compound; symmetry; system; theory; remark; lowest principal value of the migration dipole tensor, P_saddle − ⟨P_ground⟩ with the ground state averaged over its orientations (positive when it dilates the lattice) [eV]; middle principal value of the elastic dipole difference between the transition state and the orientational average of the ground state, positive for expansion [eV]; ΔP_max, largest principal elastic dipole of the transition state after subtracting the orientation-averaged ground-state dipole (positive for dilatation of the crystal) [eV]
Rh; Fm-3m, no. 225; vacancy-assisted diffusion of substitutional Mg on Rh sites, path: the lowest for long-range travel; DFT-PBEsol; this method missed its lab check; -1.6; 2.4; 14.1
α-Al2O3; R-3c, no. 167; Be_i migration, path: the lowest for long-range travel, charge +2; DFT-PBEsol; not checked against measurements; -5.7; 7.6; 18.4
rocksalt MgO; -; Ni_i migration, path: the lowest for long-range travel, charge 0; DFT (r2SCAN); not checked against measurements; -6.0; -2.0; 5.8
diamond cubic Si; -; Co_i migration, path: the lowest for long-range travel, charge +1; hybrid DFT (HSE06); the same calculation in r2SCAN missed its lab check; 1.5; 2.4; 3.8
c-In2O3; -; vacancy-assisted diffusion of substitutional Si on In sites, path: the lowest for long-range travel, charge -2; DFT-PBEsol; "a rival form or path lies close; not checked against measurements"; -16.6; -10.7; -4.5
hexagonal La2O3; -; C_i migration, path: the lowest for long-range travel within one plane, charge -2; DFT (r2SCAN); "a rival form or path lies close; not checked against measurements"; -6.5; -1.4; 9.8
beta-Ga2O3; -; Al_i migration, path: the lowest for long-range travel along one line, charge +3; hybrid DFT (HSE06); "a rival form or path lies close; not checked against measurements"; -9.4; 4.6; 5.5
C54 TiSi2; -; vacancy-assisted diffusion of substitutional Sn on Ti sites, path: the lowest for long-range travel along one line; RPBE; "a rival form or path lies close; not checked against measurements"; 0.0; 8.1; 15.9
CuAu-I ordered InGaAs2; P-4m2, no. 115; Na_i migration, an ordered alloy, path: the lowest for long-range travel within one plane, charge +1; hybrid DFT (HSE06); "a rival form or path lies close; not checked against measurements"; -3.1; 3.2; 4.0
alpha-quartz SiO2; -; Zn_i migration, path: the lowest for long-range travel along one line, charge 0; hybrid DFT (HSE06); "a rival form or path lies close; not checked against measurements"; -2.2; 1.3; 5.0
fcc Ni; -; H_i migration, path: the lowest for long-range travel; DFT-PBEsol; the same calculation in RPBE missed its lab check; -0.9; 2.7; 2.7
wurtzite GaN; -; vacancy-assisted diffusion of substitutional S on N sites, path: the lowest for long-range travel within one plane, charge +2; hybrid DFT (HSE06); "the pair may not be bound; a rival form or path lies close; not checked against measurements"; -3.4; 0.4; 13.6
3C-SiC; F-43m, no. 216; As_i migration, path: the lowest for long-range travel, charge +1; hybrid DFT (HSE06); "a change of spin could lower the barrier; a rival form or path lies close; not checked against measurements"; -21.4; -16.8; 11.4
monoclinic ZrO2; -; Ar_i migration, path: the lowest for long-range travel within one plane, charge 0; hybrid DFT (HSE06); not checked against measurements; -1.4; 14.2; 27.2
C; Fd-3m; Ag migration by the interstitial mechanism, path: the lowest for long-range travel, charge 0; hybrid DFT (HSE06); "a change of spin could lower the barrier; a rival form or path lies close; the same calculation in r2SCAN missed its lab check"; -27.1; 14.9; 15.5
BN; F-43m, no. 216; W_i migration, path: the lowest for long-range travel, charge +2; hybrid DFT (HSE06); "a rival form or path lies close; not checked against measurements"; -11.3; -7.6; 3.4